## nitrogen substituting for oxygen in amorphous indium gallium zinc oxide (In:Ga:Zn = 5:1:3), in place of an O atom that had two Zn neighbors at 1.91 and 1.99 Å and one In neighbor at 2.25 Å
HSE06 (relaxed in HSE06) results
remark: a learned potential made the glass; not checked against measurements, and a related check on crystals missed; one site in one model
(+/0) thermodynamic transition level below the conduction band edge: -0.03 eV
(+/0) thermodynamic transition level above the valence band edge: 2.01 eV

## OH-terminated α-cristobalite SiO2(101) with 4.9 single Si-OH groups per nm², band of the bend of OH bonded to Si (mixed with the bend of CH bonded to two C and Hf; Si-O stretch of OH bonded to Si; the lower in wavenumber of 2 such; one mode per cell) at the reacting site before the step O-Hf(C5H5)2Cl* + H2O → O-Hf(C5H5)2(OH)* + HCl (earlier: HfCp2Cl2 binds at O-H and loses Cl as HCl), simulation cell of 1.6 nm²
PBEsol results
remark: such values missed their lab check in r2SCAN+rVV10
band position (harmonic approximation): 866 cm-1

## reaction of adsorbed MoO(OH)Cl2 with adsorbed H to form adsorbed MoOCl2 and adsorbed H2O on the Si-terminated (110) facet of Mo5Si3
RPBE//rev-vdW-DF2 results
remark: a bond is so stretched that an adsorbate may be little more than its pieces; close to its periodic image, so may depend on the cell's size; the barrier may be far too high, as the path may not begin at the reactant's lowest pose; only an estimate, as no saddle converged
energy barrier measured from the isolated adsorbed reactants: 2.06 eV

## Ta migration along the Σ5 (210)[001] symmetric tilt grain boundary in fcc Rh
RPBE results
remark: the same calculation in r2SCAN missed its lab check
relative stability of substitutional Ta (energy above the lowest-energy Ta state there): 0.00 eV
relative energy of the substitutional Ta–vacancy pair on Rh sites, referenced to the most stable Ta state there: 0.96 eV
energy of the Ta interstitial/interstitialcy relative to the lowest-energy Ta configuration there: 0.97 eV

## hafnium zirconate (HfZrO4) (space group Pc), (Al_Zr + Y_Hf) complex, polar orthorhombic phase, Hf and Zr in alternate (001) planes, charge -1, spin 1/2, about C1 symmetry, nucleus: Zr with 7 O at 2.03 to 2.31 Å, 4.67 Å from the atom with the most spin
HSE06 results
remark: this charge is never the stable one; the isotropic part is numerically unsure by about 3 MHz; the isotropic part lacks core polarization
⁹¹Zr principal hyperfine coupling constant of smallest magnitude: -1.89 MHz
zirconium-91 principal hyperfine coupling (intermediate in magnitude): -1.94 MHz
largest-magnitude principal value of the ⁹¹Zr hyperfine tensor: -4.28 MHz

## amorphous 1:4:1 indium-gallium-zinc oxide, O atom (neighbours Ga at 1.81 Å (which has 5 O), Ga at 1.89 Å (5 O), Ga at 1.95 Å (5 O)), undefected host, quenched structure no. 8, broadening width 1 eV, energies corrected to reproduce the experimental peak in ZnO
r2SCAN with half a core hole results
remark: not checked against measurements; a learned potential made the glass
X-ray absorption cross-section σ at O K-edge peak 1 of 4: 0.78 Mb
peak absorption cross section at the oxygen K edge (2nd peak out of 4): 1.00 Mb
O K-edge absorption cross section at the 3rd of 4 peaks: 1.04 Mb
absolute height of the 4th of 4 oxygen K-edge XAS peaks: 0.55 Mb

## amorphous Ga-Zn-O with Ga:Zn = 1:1, O atom (bonded to 1 Ga and 2 Zn; 3.41 Å from the defect) at an O vacancy holding two H (charge +2; as one H on metal and a hydroxyl; the missing O was bonded to 2 Ga and 1 Zn; nearest metals Ga at 1.8 Å, Zn at 2.2 Å, Ga at 2.9 Å, Zn at 3.1 Å and Ga at 3.2 Å)
r²SCAN results
remark: not checked against measurements; a learned potential made the glass; without the cell's charged background, about 0.2 eV higher per unit of positive charge; with the core hole its sign may differ
ΔEB(O 1s, initial state) with respect to the pristine-film O average: -0.64 eV
initial-state O 1s core-level binding energy shift relative to the same atom in the defect-free structure: 0.10 eV

## amorphous In-Ga-Zn oxide (In:Ga:Zn = 4:1:1), O atom (of a hydroxyl; neighbours In at 2.28 Å (which has 6 O), In at 2.41 Å (6 O), In at 2.48 Å (6 O); H at 0.965 Å; 0.97 Å from the defect) at interstitial H (charge +1; as a hydroxyl; nearest metals In at 2.7 Å, Zn at 2.7 Å, Zn at 2.8 Å, In at 2.8 Å and In at 2.9 Å), 1 eV broadening, energy scale calibrated to ZnO's measured peak
r2SCAN with half a core hole results
remark: such values missed their lab check; a learned potential made the glass
oxygen K-edge XAS onset (0.25 Mb cross-section threshold): 532.93 eV
center of gravity of the O K-edge absorption from 528 to 548 eV: 539.22 eV
1st peak energy in O K-XANES (of 3 peaks): 534.8 eV
O K-edge XAS peak position (peak 2 of 3): 536.3 eV
O K-edge XAS peak energy E_peak (3rd of 3): 542.2 eV

## amorphous 2:3:1 indium-gallium-zinc oxide, In atom (with a share of the trapped electrons; neighbours O at 2.11, 2.12 and 2.12 Å; nearest metal In at 2.70 Å; 3.25 Å from the defect) at interstitial H (charge -1; as a hydroxyl; nearest metals Ga at 2.4 Å, Ga at 2.5 Å, In at 2.6 Å, Ga at 2.8 Å and In at 3.2 Å)
r²SCAN results
remark: not checked against measurements; a learned potential made the glass; the structure isn't a minimum in HSE06; metals trap two of the electrons, and in HSE06 such forms are almost never as stable as charge +1; without the cell's charged background, about 0.2 eV higher per unit of positive charge; with the core hole its sign may differ
ΔEB(In 1s, initial state) with respect to the pristine-film In average: 0.28 eV
initial-state In 1s core-level binding energy shift relative to the same atom in the defect-free structure: -0.14 eV

## amorphous In-Ga-O with In:Ga = 1:2, O atom (bonded to 1 In and 2 Ga; 2.22 Å from the defect) at an O vacancy holding one H (charge -1; as H on metal; the missing O was bonded to 2 In and 2 Ga; nearest metals In at 1.8 Å, Ga at 2.0 Å, In at 2.1 Å, Ga at 2.5 Å and Ga at 3.7 Å)
HSE06 on r2SCAN geometries results
remark: such values missed their lab check; a learned potential made the glass; metals trap two of the electrons, and in HSE06 such forms are almost never as stable as charge +1
nuclear quadrupole coupling constant C_Q of ¹⁷O: 5.45 MHz

## zirconium(IV) silicate (ZrSiO4) (space group I4_1/amd), Y_Zr defect, charge 0, spin 1/2, about C1 symmetry, nucleus: Si with 4 O at 1.61 to 1.66 Å, 2.93 Å from the atom with the most spin
HSE06 results
remark: the defect's images may have set the spin's place; the isotropic part lacks core polarization
isotropic part of the ²⁹Si hyperfine tensor: 12.9 MHz
²⁹Si anisotropic HFCC A_aniso (A∥ = A_iso + 2A_aniso): -0.55 MHz

## diamond (carbon), Mg_C defect, M_tot = 1 μ_B at q = -1, M_tot = 0 μ_B at q = -2
HSE06 results
mass-weighted displacement ΔQ between charge states -1 and -2: 0.33 amu^½ Å
maximum ionic displacement between the -1 and -2 charge states: 0.05 Å

## α-Al2O3(0001) hydroxylated to 15.3 bridging OH/nm², reaction O-H* + (O)2GaMe* → (O)3Ga* + CH4 (later ligand exchange; following O-H* + GaMe3 → O-GaMe2* + CH4 and then O-H* + O-GaMe2* → (O)2GaMe* + CH4; the grafted Ga is bonded to two O and one OH of the surface), simulation cell of area 1.37 nm²
r2SCAN+rVV10 results
remark: charges from the smooth valence density
net Bader charge of the reacting O at the TS: -1.44 e
net Bader charge of the reacting H at the TS: 0.44 e
net Bader charge of the reacting Ga at the TS: 1.83 e
net Bader charge of the reacting C at the TS: -0.41 e

## ZrO2(-111) (monoclinic, clean surface), ordered monolayer of the carboxylic acid C12H22O2 (R-COOH → RCOO* + H*, R = undec-10-enyl, H* on a surface anion)
r2SCAN+rVV10 on rev-vdW-DF2 geometries results
remark: not checked against measurements; a small difference, which magnifies errors
reaction energy ΔEr per molecule inserted into the monolayer (from 2.25 to 4.51 molecules/nm², negative if downhill): -2.4 eV

## gallium mononitride (GaN), (As_N + Fe_Ga) complex, charge +2, spin 5/2, about Cs symmetry, nucleus: Ga with 4 N at 1.95 to 1.96 Å, 5.81 Å from the atom with the most spin
HSE06 results
remark: a state with opposed spins is lower; not HSE06's ground state; the isotropic part lacks core polarization
⁶⁹Ga principal hyperfine coupling constant (smallest in magnitude): -4.37 MHz
gallium-69 hyperfine parameter along the principal axis of second-strongest coupling: -4.85 MHz
largest-magnitude principal value of the ⁶⁹Ga hyperfine tensor: -5.05 MHz

## Co(0001) clean surface, reaction SiHMe3 → SiMe3* + H* (dissociative adsorption), surface supercell of 0.84 nm²
r2SCAN+rVV10 results
ΔZPE of reaction (separated reactants → product): -0.02 eV

## Al-site Ti at the commensurate RuAl(110)/3C-SiC(111) heterointerface, Si-terminated on the SiC side, lowest-energy site, one solute atom per 1.64 nm², 13:20 surface unit cell match, twist angle 16.1°, SiC strain 0.8% and -1.3%
r²SCAN results
remark: an idealized interface, with no sites tried inside the SiC; the host has moments that may be an artifact
d_min(Ti-Ru) at the Ti solute: 2.57 Å
d_min(Ti-Al) at the Ti solute: 2.91 Å
QTAIM charge of the Ti solute: 1.49 e
Ti solute Voronoi volume: 14.3 Å3

## rutile tin(IV) oxide (space group P4_2/mnm), C_O defect, M_tot = 0 μ_B at q = 0, M_tot = 1 μ_B at q = -1
DD-r2SCAN results
remark: one charge is never the lowest (negative U); a lower electronic state was found
mass-weighted displacement ΔQ between charge states 0 and -1: 1.98 amu^½ Å
maximum ionic displacement between the 0 and -1 charge states: 0.09 Å

## rearranged form of bare monoclinic HfO2(001), then modified (added HCl: 0.9 per nm²), recoil ejection of OH from the surface, kick along the outward normal to the group OH as a whole, which has 2 O-Hf bonds to the surface and whose O lies 0.94 Å below the highest atom, 1.06 nm² cell at 0 K
r2SCAN molecular dynamics results
remark: not checked against measurements
estimated outward kinetic energy Ek retained by OH after ejection by a recoil of 7.646 eV: 0.15 eV
estimated outward kinetic energy Ek retained by OH after ejection by a recoil of 9.163 eV: 2.04 eV

## aqueous cleavage of the Si-O bond of Si(OH)-O at a bridgehead of the cage Si(OSiH2O)3SiH (a cluster model of SiO2) by water (helped by H3PO4), microsolvated by 3 extra waters, 1 mol/L etchant, associative route
PBE0-D3(BJ)/SMD//B3LYP-D4 results
remark: this method missed its lab check
Gibbs free energy of the reactant complex relative to the separated reactants at 25 °C: 19.0 kJ mol⁻¹
relative Gibbs energy of TS1 (Si-O bond forming and H transfer, 25 °C, separated reactants taken as zero): 81.9 kJ mol⁻¹
Gibbs energy of the addition intermediate at 25 °C measured from the isolated reactants: 83.2 kJ mol⁻¹
ΔG(separated reactants → TS2) for Si–O bond cleavage with transfer of hydrogen at 25 °C: 83.6 kJ mol⁻¹
Gibbs energy ΔG of the post-reactive complex relative to the reactants at infinite separation (25 °C): 20.7 kJ mol⁻¹

## gas-phase reaction MoF5(NiPr2)⁻ → MoF5⁻ + NiPr2
ωB97M-V//ωB97X-D3(BJ) results
remark: not checked against measurements
ΔE of dissociation at 0 K: 2.02 eV

## niobium disilicide (NbSi2) (space group P6_222), antimony diffusion via vacancies, substitutional on the Si site, paired with V_Si
r²SCAN results
remark: not checked against measurements; activation energies built on it missed their lab check
Em (3D): 1.19 eV
highest saddle-point energy for solute jumps, relative to the most stable solute–vacancy pair: 0.91 eV

## amorphous phase of MgSiO3, one Ar atom
PBE0-D3(BJ) on r2SCAN+rVV10 geometries results
remark: not checked against measurements; a learned potential made the glass; in some cells a lower path may be missing, or one of the path's saddles is unconfirmed, so the barrier may be too low
median Ea for permeation (highest transition state on the easiest route through the glass vs. the free gas, n = 5 cells): 3.38 eV
median percolation barrier for diffusion through 5 glass cells, each measured from its deepest site: 2.75 eV

## interstitial C at the Σ3 (112)[1-10] symmetric tilt grain boundary in fluorite CoSi2, most stable interstitial site, one solute atom per 1.04 nm²
r²SCAN results
remark: not checked against measurements; it's nearly two separate defects in one place
segregation energy from its most stable form, which pushes one Co off its site into an interstice, in bulk CoSi2 (negative if bound): -0.71 eV

## single Cl adatom on a free-standing 2H-MoS2 monolayer biaxially strained by −2% (compressive)
r2SCAN+rVV10 results
remark: not checked against measurements
E^f[D^0] with Cl2(g) as the reservoir: 0.46 eV

## In2O3 (amorphous), In atom (neighbours O at 2.13, 2.13, 2.18, 2.26, 2.32 and 2.32 Å; nearest metal In at 3.17 Å; 3.32 Å from the defect) at an O vacancy (charge +2; the missing O was bonded to 4 In; nearest metals In at 2.1 Å, In at 2.3 Å, In at 2.6 Å, In at 2.7 Å and In at 3.3 Å)
r²SCAN results
remark: not checked against measurements; a learned potential made the glass; without the cell's charged background, about 0.2 eV higher per unit of positive charge; with the core hole its sign may differ
ΔEB(In 1s, initial state) with respect to the pristine-film In average: 0.45 eV
initial-state In 1s core-level binding energy shift relative to the same atom in the defect-free structure: 0.64 eV

## cleavage of the Si–O bond by aqueous F⁻ in the Si(OSiH3)(OH)2-OSiH3 cluster model of SiO2, associative path, 1 extra explicit water, 1 M etchant
DLPNO-CCSD(T)/CBS//B3LYP-D4 plus ωB97M-V/SMD solvation results
remark: this method missed its lab check; with so few waters the separated reactants lie too high, so the etchant seems too reactive
Gibbs free energy of the reactant complex relative to the separated reactants at 25 °C: -15.6 kJ mol⁻¹
Gibbs free energy of the first transition state (Si-F bond formation) relative to the separated reactants at 25 °C: 7.6 kJ mol⁻¹
Gibbs energy of the addition intermediate at 25 °C measured from the isolated reactants: -16.6 kJ mol⁻¹
ΔG‡(TS2) with respect to the separated reactants for Si–O bond scission at 25 °C: 29.8 kJ mol⁻¹
Gibbs energy ΔG of the post-reactive complex relative to the reactants at infinite separation (25 °C): 0.4 kJ mol⁻¹

## P on Si's site near the interface of SiO2 on Si(001) (model 3), 0.3 Å from interface 1 on the Si side
HISS results
remark: one site in one model; one charge is only metastable; the same calculation in HSE06 missed its lab check
E(0/-1) − EV, with EV of Si: 1.52 eV

## Mo(NH3)P(PF3)4* → Mo(NH3)P(PF3)3* + PF3* on the Mo/N-terminated β-Mo2N(001) surface
rev-vdW-DF2 results
remark: this method puts whole depositions too far uphill
reaction energy at infinite separation of the adsorbed species: -0.89 eV

## lone Pd adatom at a B-type step edge on the Pd(111) surface
RPBE results
remark: the slab's magnetism may be an artefact
E(step foot) − E(terrace): -0.573 eV

## zinc-blende InP (space group F-43m), N on P's site next to a vacancy of In, charge -3, atom: In with 1 N at 2.12 Å and 3 P at 2.61 to 2.62 Å, 2.1 Å from the defect
PBEsol ΔSCF on r2SCAN geometries results
remark: such values missed their lab check, which had only other elements; one k-point can split like atoms by about 0.3 eV
In 3d binding energy shift with respect to the pristine bulk: -0.82 eV

## β-gallium sesquioxide, Ir_Ga defect, charge +1, spin 1/2, on the Ga site with 6 O at a mean 2.00 Å, about Cs symmetry, nucleus: O with 3 Ga at 1.91 to 2.14 Å and 1 Ir at 1.99 Å, 1.99 Å from the atom with the most spin
DD-PBE0 on HSE06 geometries results
isotropic part of the ¹⁷O hyperfine tensor: -1.03 MHz
anisotropic part b of the ¹⁷O hyperfine interaction (A∥ = a_iso + 2b): -5.84 MHz
oxygen-17 quadrupole coupling constant (QCC): 3.54 MHz
spin density integrated over the atom's Voronoi cell: 0.032 electrons